La3Rh4Ge4 (Immm): calculated and measured properties

Density: calculated: r²SCAN 8.24 g/cm³; GGA-PBEsol 8.47 g/cm³ | expt.: 8.32 g/cm³ (U3Ni4Si4 type)